MS2 gives AgS in F-43m, #216 a volume of 22.6 Å³/atom. PBE+U predicts that Eu6Ag23P in Fm-3m has a magnetic moment of 1.44 μB per atom. GGA-PBEsol gives MoVSe3S in P3m1, #156 (in the unit cell of WMoSe3S) a magnetic moment of 0.14 μB per atom. GGA-PBE predicts that a free-standing 2D crystal of InTe (remark: without LO-TO splitting) has an ω_max(Γ) of 195 cm^-1. GGA-PBE gives wurtzite BP ((0001) in-plane biaxial strain of -0.5%) a frequency of the lowest Γ-point optical mode (negative values denote imaginary frequencies) of 215.6 cm^-1. GGA-PBE gives Pd2BaAs2 in P4/mmm, #123 an E_form of -0.77 eV atom⁻¹. GGA-PBE predicts that TiSiGe in F222, #22 has an E_form of -0.46 eV atom⁻¹. GGA-PBEsol gives a sheet of HfSeTe a WF of 4.84 eV. SevenNet-0 (machine-learned potential) gives MnS in P6_3/mmc, #194 (remark: not the ground state) a frequency of the lowest Γ-point optical mode (negative values denote imaginary frequencies) of -136.6 cm^-1. GGA-PBE predicts that cubic perovskite TiPbO3 (relaxed from Pmmm) has a theoretical minimum direct band gap of 1.671 eV. GGA-PBE gives Al3Ni9C in P4/mmm, #123 ((001) in-plane biaxial strain of +2.4%) a volume of 11.3 Å³/atom. r²SCAN predicts that PtNi in P4/mmm, #123 (in the unit cell of NiFe) (remark: doubtful) has a bulk modulus B_0 of 510 GPa.